2H-MoSe2 (P63/mmc), Cr on Mo's site / DD-RSH-CAM (remark: unreliable, as a larger cell changes the relaxation energy greatly; this method missed its lab check on levels) / relaxation energy for hole capture in charge state -1: 0.07 eV